Calculated properties

| Crystal | Case | Functional | Restoring force on the molybdenum atom at t = 14.89 fs [eV/Å] | Restoring force on the molybdenum atom at t = 28.43 fs [eV/Å] | Restoring force on the molybdenum atom at t = 47.36 fs [eV/Å] | Restoring force on the molybdenum atom at t = 69.83 fs [eV/Å] | Restoring force on the molybdenum atom at t = 92.15 fs [eV/Å] | Restoring force on the molybdenum atom at t = 124.73 fs [eV/Å] |
|---|---|---|---|---|---|---|---|---|
| bare Mo(211) | recoil ejection of Mo from the surface, kick along the outward normal to the Mo atom, which has 8 Mo-Mo bonds to the surface and is outermost, 0.97 nm² cell at 0 K, one trajectory after a recoil of 7.444 eV | r²SCAN molecular dynamics | 3.93 | 3.00 | 2.11 | 1.71 | 1.33 | 0.89 |